First-principles data

At the PBE+D3(BJ) level, HfTiBr6Cl2 (P2, #3) shows a density ρ of 4.333 g/cc, an average distance from each atom to its closest neighbor of 2.452 Å, an a of 6.239 Å, a cell parameter along the b axis of 7.707 Å, a unit-cell parameter c of 6.410 Å and an interaxial angle β in the conventional cell of 105.0 °.
At the rVV10 level, Sn3GeI8 (R-3m, #166) shows a density ρ of 4.936 g/cc, an average distance from each atom to its closest neighbor of 3.143 Å, an a of 8.950 Å, a unit-cell parameter c of 21.01 Å, an average distance between Ge and its 6 nearest neighbours of 3.091 Å and an average distance between Sn and its 6 nearest neighbours of 3.223 Å.